First-principles data

| Compound | Space group | Functional | Maximum first-shell bond length around silicon [Å] |
|---|---|---|---|
| ordered Sn₀.₂₅Si₀.₂₅Ge₀.₅ | #25 | r2SCAN meta-GGA | 2.577 |